Computed values

TiSn2S2SeTe3 [P1] | r2SCAN+D3(BJ) | volume 27.5 Å³/atom
TiCuAl6 [Cmmm], neutral Cu-on-Ti antisite, 32-atom cell | DFT (PBEsol) | density of states within about 0.4 eV of the Fermi level 0.397 states/eV per atom
TaRu2RhAl2 [P4mm], neutral Rh vacancy (site 2 of 2), 48-atom cell, from the pure elements | r2SCAN meta-GGA | defect formation energy 2.94 eV
Sc4SeS3 [P63/mmc] | HSE06 hybrid DFT | density of states within about 0.4 eV of the Fermi level 0.358 states/eV per atom
AgScFr₂Cl₆ [I4/mmm, No. 139], sulfur dopant on a chlorine site, 1 in 18 | r2SCAN0 | net spin moment of the cell 1 μB
AgPdSr₂ (110) surface [Fm3̄m, No. 225], 5.3 Å film | HSE06 hybrid DFT | calculated band gap 0.00 eV
BiGaSnTe [R3m], P substituting for Sn, 1 in 7 | MS0 | density of states within about 0.4 eV of the Fermi level 0.164 states/eV per atom
Cr [Im-3m], (311) surface, 6.4 Å film | r2SCAN meta-GGA | density of states within about 0.2 eV of the Fermi level 1.012 states/eV per atom
Cu₄Ni₄Pd (001) surface [I4/mmm, No. 139], 7.1 Å film | DFT (PBEsol) | density of states within about 0.2 eV of the Fermi level 1.195 states/eV per atom | largest spin moment on one atom 0.576 μB
Al₄NiIr₂Ru [P4mm, No. 99] | r2SCAN meta-GGA | lattice constant a 2.982 Å | lattice constant c 11.66 Å
AgRh₂Ba₄ [I4̄2d, No. 122], gold dopant on a silver site, 1 in 4 | r2SCAN meta-GGA | lattice constant a 9.828 Å | lattice constant c 9.484 Å | mean distance from the doped site to its 8 nearest neighbours 3.436 Å | change in volume per atom -0.487 %
V₃S₂, titanium dopant on a vanadium site (13-fold site) in a sheet, 16.7% Ti | r2SCAN+rVV10 | density of states within about 0.4 eV of the Fermi level 0.660 states/eV per atom
AgSr₄ [Fdd2, No. 43] | PET-OMAD-S (machine-learned potential) | volume 46.8 Å³/atom
TaLaGe (100) surface [P4/nmm, No. 129], 8.1 Å film | BEEF-vdW | density of states within about 0.2 eV of the Fermi level 0.895 states/eV per atom
Hf2SnS5Se, neutral Se-on-S antisite (site 2 of 5) in a sheet, 27-atom cell | MS-B86bl (remark: doubtful) | ionization energy 6.31 eV
K₂O₆IBr [R3m, No. 160] | DFT (PBEsol) | static permittivity 8.5
Nb₆VZr [Amm2, No. 38] | r2SCAN meta-GGA | volume 18.0 Å³/atom
PdYAs, (100)-oriented film, about 14 Å thick (on the ordered crystal's own axes), with Sc for the outermost Y | DFT (PBEsol) | mean distance to the nearest neighbour 2.644 Å | height between the outermost atoms 12.54 Å | distance from a replaced site to the nearest atom of the rest of the film 2.555 Å
Ti6SiC2 [P-6] | MACE-MPA-0 (machine-learned potential) | energy of formation -0.51 eV/atom
DySe [Fm3̄m, No. 225] | DFT (PBEsol) | volume 23.9 Å³/atom
RhBiBr₆ [C2, No. 5], 2D form, 3 layers | DFT-LDA | electron affinity 5.12 eV
Pb₂BaS₃ [P3̄m1, No. 164] | MACE-MPA-0 (machine-learned potential) | bulk modulus 44 GPa
SnZr₃O₈ [Immm, No. 71] | DFT (PBEsol) | energy of formation -3.04 eV/atom
RhCoHgAl [F-43m] | r2SCAN meta-GGA | density of states within about 0.4 eV of the Fermi level 0.553 states/eV per atom | spin polarisation near the Fermi level -26.01 % | largest spin moment on one atom 1.553 μB
GaNiZr₄ [P4/mcc, No. 124] | HSE06 hybrid DFT | energy of formation -0.37 eV/atom
CrLi₂Cl₄ [C2/c, No. 15], cadmium dopant on a lithium site (6-fold site), 1 in 8 | r2SCAN meta-GGA (remark: not the ground state) | lattice constant a 10.26 Å | lattice constant b 10.28 Å | lattice constant c 7.521 Å | mean distance from the doped site to its 6 nearest neighbours 2.633 Å | change in volume per atom 2.896 %
NiPtFe₂ (100) surface [I4/mmm, No. 139], 7.3 Å film | HSE06 hybrid DFT (remark: doubtful: it includes the strain energy of another functional's geometry) | surface energy 2.02 J/m2
Bi₃La₄Te [I4/mmm, No. 139], iron dopant on a bismuth site (site 1 of 2), 1 in 12 | r2SCAN meta-GGA | substitution energy 5.01 eV
ordered ZrIn₀.₅Al₀.₅ (110) surface [Pmmm, No. 47], 5.0 Å film | AM05 | surface energy 1.64 J/m2
NiAl6 [R-3] | PET-OMat-S (machine-learned potential) | volume 15.1 Å³/atom
AlAu₂La₂ [P4/mbm, No. 127], neutral gold vacancy defect, 30-atom cell | vdW-DF3-opt2 | density of states within about 0.4 eV of the Fermi level 0.773 states/eV per atom
Cu₂Ni₃Ru₂ [R3̄m, No. 166], gold dopant on a nickel site (next to 12 Ni), 16.7% Au | DFT (PBEsol) (remark: doubtful) | spin polarisation near the Fermi level -24.81 % | net spin moment of the cell 1.899 μB